First-principles data

mBEEF run on trigonal MgCd3Se4 (magnesium cadmium selenide) (P3m1), neutral V_Cd defect (site 3 of 3), 32-atom supercell, referenced to the pure elements (remark: doubtful: it includes the strain energy of another functional's geometry) finished: formation enthalpy = 3.9 eV
r2SCAN run on monoclinic Sc3ZrO6 (scandium zirconium oxide) (P21/m), As_O defect (site 2 of 6), 1 of 24 replaced finished: cell length a = 8.905 Å, lattice constant b = 3.176 Å, unit cell dimension c = 8.680 Å, average of the 4 shortest interatomic distances from the doping site = 2.505 Å, atomic volume change ΔΩ/Ω0 = 5.343 %
HSE06 run on triclinic In4P3Sb (P1), neutral V_P defect (site 1 of 3), 32-atom host supercell (remark: doubtful: a missing or small moment may come from starting with too little spin, or none) finished: calculated maximum bandgap in the neighbourhood of the Fermi energy = 0.385 eV, calculated ε(lowest unoccupied) − ε(highest occupied) = 0.000 eV, total magnetic moment per cell = 0.000 μB, maximum atom-resolved spin moment = 0.000 μB
BEEF-vdW run on tetragonal intermetallic RhPtPd6 (P4/mmm) finished: density of states within about 0.4 eV of the Fermi energy = 1.650 states/eV per atom